First-principles data

Crystal  Space group  Case  Method  Remark  Seebeck coefficient at 900 K (doping 1e+18 per cm³) [μV/K]  Seebeck coefficient at 900 K (doping 1e+19 per cm³) [μV/K]  Seebeck coefficient at 900 K (doping 1e+20 per cm³) [μV/K]  Seebeck coefficient at 900 K (doping 1e+21 per cm³) [μV/K]
BaLi2Mg2Si2  R-3m  n-type carriers  r²SCAN with spin–orbit coupling  The undoped crystal's own electrons and holes change the coefficient by 10 μV/K or more up to 10²⁰ per cm³ at 300 K, up to 10²⁰ at 600 K and up to 10²⁰ at 900 K, and the second set's often at heavier doping and lower temperature too. Those values hang on the overlap, and on giving electrons and holes the same relaxation time. r2SCAN can close a real gap. HSE06 gives these bands no gap  -30  -33  -58  -81
InPt2SbZr2  I-42d  n-type carriers  HSE06 with spin–orbit coupling  -  -671  -513  -316  -133
HfO2 (hafnium oxide)  Pbca  p-type conduction  r²SCAN with spin–orbit coupling  -  784  585  387  187
CrMg3N4  Pmn21  n-type carriers  r²SCAN with spin–orbit coupling  -  -830  -632  -433  -235